{"formula": "V_O–N complex near the a-HfO2/a-InGa3Zn2O8 interface", "case": "a-HfO2 side of interface 1, d = 5.8 Å", "xc": "HISS", "remark": "one site in one model; a metastable level in HSE06; includes a wider rearrangement of the stack; the same calculation in HSE06 missed its lab check", "(+4/+3) charge transition level above the a-InGa3Zn2O8 VBM [eV]": 3.17, "(+3/+2) charge transition level above the a-InGa3Zn2O8 VBM [eV]": 2.70, "(+2/+1) charge transition level above the a-InGa3Zn2O8 VBM [eV]": 3.61, "(+1/0) charge transition level above the a-InGa3Zn2O8 VBM [eV]": 2.91}
{"formula": "V_O–N complex near the a-Al2O3/a-InGa3Zn2O8 interface", "case": "a-InGa3Zn2O8 side of interface 1, d = 0.3 Å", "xc": "TASK", "remark": "one site in one model; the glass itself may hold the carrier; a nearby site is lower; a lower state of another sort isn't counted; includes a wider rearrangement of the stack; the same calculation in HSE06 missed its lab check", "(+4/+3) charge transition level above the a-InGa3Zn2O8 VBM [eV]": 0.25}